Computed values

At the RPBE//r2SCAN+rVV10 level, the etch step *RuO3 + *Cl → RuO3Cl(g) (the Ru is an adatom, and takes Cl from the terrace) on Ru(0001) with 1.0 Cl per nm² on its terrace (1.01 nm² cell) (remark: not checked against measurements; a structure isn't fully relaxed; its electronic state is in doubt) shows a reaction energy with the products still adsorbed of 0.70 eV. At the rev-vdW-DF2 level, the reaction HF* → F* + H* on Mo(110) (remark: not checked against measurements) shows a reaction energy E_rxn, non-interacting separate adsorbates of -1.68 eV. At the ωB97M-V//r2SCAN+rVV10 level, the reaction O-H* + Hf(MeCp)2Me(OMe) → O-Hf(MeCp)2Me* + MeOH (Hf(MeCp)2Me(OMe) = methoxo(methyl)bis(methylcyclopentadienyl)hafnium) on β-Si3N4(0001) with mixed OH/NH termination (6.0 and 6.0 groups per nm², respectively) (1.50 nm² supercell) (remark: not checked against measurements; the slab has a lower form) shows a reaction energy before product desorption, relative to the separated reactants of -0.81 eV, an overall reaction energy, separated reactants to separated products of -0.63 eV, a ΔE, separated reactants → separated products, annealed surface of -0.76 eV and a desorption energy of the gaseous by-product of 0.18 eV. According to rev-vdW-DF2, H atom transfer from adsorbed CH3CH to the Al-terminated Al3Ta(110) surface, leaving CH3C* (remark: not checked against measurements) has a reaction energy E_rxn, non-interacting separate adsorbates of 0.56 eV. At the r2SCAN+rVV10//rev-vdW-DF2 level, the decomposition of adsorbed Al(acac)(N(CH3)2)2 to adsorbed Al(N(CH3)2)2 and adsorbed acetylacetonate on the Al/Co-terminated (110) surface of CoAl (acac: acetylacetonate) (remark: this method puts whole depositions too far uphill; the slab's lower magnetic state isn't used) shows a reaction energy E_rxn, non-interacting separate adsorbates of 0.51 eV. According to HSE06-D3(BJ)//r2SCAN+rVV10, the reaction Hf(NMe2)4 → HfC8H24N4(H)* (in which the surface's O-H bond parts, with what it took from the surface in brackets; Hf(NMe2)4 = tetrakis(dimethylamido)hafnium) at a full inhibitor layer of (diethylamino)trimethylsilane (bound by SiMe3(NEt2) + H* → SiC3H9* + C4H11N; 2.5 per nm²) on amorphous HfO2 surface with an OH density of 6.7 nm⁻² (1.19 nm² supercell) (remark: not checked against measurements; a product has no bond to the surface, and might desorb; one patch of a glass that a learned potential made) has a reaction energy before product desorption, relative to the separated reactants of -0.83 eV. At the optB88-vdW//r2SCAN+rVV10 level, the reaction Hf(NO3)4 → HfN4O12* (with its ring open) at a full inhibitor layer of butanethiol (bound by BuSH → C4H9* + S* + ½ H2; 2.7 per nm²), less one molecule per cell, on bare W(110) (1.48 nm² cell) (remark: not checked against measurements) shows a reaction energy before product desorption, relative to the separated reactants of -6.07 eV. At the optB88-vdW//rev-vdW-DF2 level, the reaction CNH* → NH* + C* on Si-terminated C49-TiSi2(021) (axes a < c < b) (remark: not checked against measurements) shows a reaction energy E_rxn, non-interacting separate adsorbates of -1.39 eV. At the rev-vdW-DF2 level, the surface reaction Co(acac)2(ads) + H(ads) → Co(acac)(ads) + Hacac(ads) on Co(0001) (Hacac: acetylacetone (enol), acac: acetylacetonate) (remark: this method puts whole depositions too far uphill) shows a reaction energy E_rxn, non-interacting separate adsorbates of 0.85 eV. At the rev-vdW-DF2//r2SCAN+rVV10 level, the reaction Mo(MeCp)(CO)2(NO) → O* + C8H7MoNO2* (Mo(MeCp)(CO)2(NO) = dicarbonyl(methylcyclopentadienyl)(nitrosyl)molybdenum) at a full inhibitor layer of butanethiol (bound by BuSH → C4H9S* + ½ H2; 5.6 per nm²), less one molecule per cell, on bare TiN(100) (1.78 nm² cell) (remark: not checked against measurements; the reference layer relaxed to a lower form) shows a reaction energy before product desorption, relative to the separated reactants of 0.59 eV. According to rev-vdW-DF2//r2SCAN+rVV10, the reaction O-H* + Zr(NEtMe)4 → O-Zr(NEtMe)3* + HNEtMe (first ligand exchange) on OH-terminated α-cristobalite SiO2(101), 4.9 single SiOH/nm² (1.63 nm² surface cell) (remark: not checked against measurements; other bonds change too) has a reaction energy ΔE, separated reactants → separated products of -2.64 eV, a reaction energy ΔE, separated reactants → adsorbed products (before desorption) of -2.94 eV and a desorption energy of the gaseous product of 0.31 eV. At the RPBE//rev-vdW-DF2 level, the reaction AlH3* + NiCl2* → AlH3Cl* + NiCl* on the Al/Ni-terminated NiAl(110) surface (remark: this method puts whole depositions too far uphill) shows a reaction energy E_rxn, non-interacting separate adsorbates of -0.54 eV.